According to transition-state theory on rev-vdW-DF2//r2SCAN+rVV10, the reaction C6H6 → C6H5* + H* (by C-H scission) on bare Ru(0001) (1.01 nm² cell, gas at 10 Pa) (remark: this method missed its lab check on sticking probabilities; assumes that the H is carried off) has a log₁₀ of the net reaction rate per surface site (s⁻¹) at 150 °C, side reactions ignored of 4.1, a log₁₀ of the net reaction rate per surface site (s⁻¹) at 250 °C, side reactions ignored of 4.4, a log₁₀ of the net reaction rate per surface site (s⁻¹) at 350 °C, side reactions ignored of 4.4 and a log₁₀ of the net reaction rate per surface site (s⁻¹) at 450 °C, side reactions ignored of 4.3.
At the transition-state theory on RPBE//r2SCAN+rVV10 level, the reaction BCl3(g) + H* → BCl2* + HCl(g) (exchange with a surface group; the two bonds swap partners) at a surface Ge atom next to Si on H/Si(001)-(2×1) (2.36 nm² slab cell) (remark: not checked against measurements) shows a lg(r/s⁻¹) per free surface site, gas → TS, 1 Torr, 400 °C of -11.7, a lg(r/s⁻¹) per free surface site, gas → TS, 1 Torr, 600 °C of -8.4, a lg(r/s⁻¹) per free surface site, gas → TS, 1 Torr, 800 °C of -6.3 and a lg(r/s⁻¹) per free surface site, gas → TS, 1 Torr, 1000 °C of -4.8.
At the HSE level, H_i in the interfacial region of Al2O3 on Si(001) (0.2 Å into the Si from interface 2, the lower (001) face of Si against Al2O3, bonded to 1 O at charge +1, bonded to 1 Si at charge -1) (remark: one site in one model; not converged with the cell's size; its depth differs with its charge; this method missed its lab check; includes rebonding) shows a mass-weighted structural difference between the equilibrium geometries in charge states +1 and -1 of 15.5 amu^½ Å.
At the r²SCAN level, an O vacancy (charge +1; the missing O was bonded to 1 In and 2 Ga; nearest metals In at 1.6 Å, Ga at 2.6 Å, Ga at 3.1 Å, Zn at 3.3 Å and Ga at 3.4 Å) in amorphous In-Ga-Zn oxide (In:Ga:Zn = 1:4:1) (remark: not checked against measurements; a learned potential made the glass; this form is never the stable one in HSE06) shows an rms width of the whole ESR spectrum from In, Ga and H hyperfine coupling of 694.8 mT, a square root of the second central moment of the full EPR spectrum due to In, Ga and H hyperfine interactions without the nucleus contributing most of 17.1 mT and a spin PR (fraction of the ~170-atom supercell) of 0.023.
At the r2SCAN+rVV10 level, the etch step (*N)SiF3 + HF(g) + HF(g) → *NH + HF(g) + SiF4(g) (HF breaking the last Si-N back bond, with a second HF as the proton's relay; once the site has reacted with 2 HF; the site also has a dative bond) on NH2/NH-terminated β-Si3N4(0001) (6.0 and 6.0 nm⁻², respectively) (lateral cell area of 1.50 nm²) (remark: the reference surface relaxed to a lower form; the saddle covers only a later part of the step) shows a silicon-fluorine distance in the transition-state geometry, for the bond that forms of 2.02 Å, a fluorine-hydrogen distance in the transition-state geometry, for the bond that forms of 1.55 Å, a nitrogen-hydrogen distance in the transition-state geometry, for the bond that forms of 2.13 Å, a F-H interatomic distance at the saddle point, shorter of two bonds the reaction breaks of 0.96 Å, a F–H distance at the saddle point, longer of two bonds broken by the reaction of 0.96 Å and a Si-N separation at the saddle point (bond broken in the reaction) of 1.93 Å.
According to PBEsol ΔSCF on r2SCAN+rVV10 geometries, a Si atom (in C6H16NSi; bonded to 2 H and N, and to 3 Mo of the surface) of reacted SiH3(NiPr2) (split into C6H16NSi (on Mo) and H (on Mo)) on bare Mo(110) (coverage 0.89 per nm²) (remark: its lab check passed, but had no case like this; other products may be lower) has a Si 2p3/2 binding energy (referenced to the Fermi level, calibrated to one measured line) of 100.01 eV.
At the ωB97M-V/SMD//B3LYP-D4 level, the aqueous oxidation of the Si-Ge bond of SiHF2-GeH3 (a cluster model of SiGe) by peracetic acid (3 further explicit waters, etchant at 1 mol/L, multistep oxidation) (remark: this method missed its lab check; ωB97M-V's barriers for Ge and SiGe are far above those from measured etch rates) shows a Gibbs free energy barrier at 25 °C (largest rise from the reactants or any preceding minimum) of 48.9 kJ mol⁻¹, a common logarithm of the transition-state theory (TST) rate per bond per second in 1 molar etchant at 25 °C of 4.2 and an Eyring log(k_2/M⁻¹ s⁻¹) per bond at 25 °C and infinite dilution of 4.2.
According to HSE, tetragonal (P42/nmc) Hf0.5Zr0.5O2 with Ga on 6.25% of the cation sites and Ta on 6.25% of the cation sites (stress-free, one quasi-random Hf14Zr14Ga2Ta2O64 cell) (remark: not checked against measurements; the tetragonal cell is distorted, and is tetragonal only on average) has a shortest axis of the pseudocubic unit cell of 5.062 Å, an intermediate-length cell edge in the pseudocubic setting of 5.094 Å and a longest edge of the pseudocubic cell of 5.255 Å.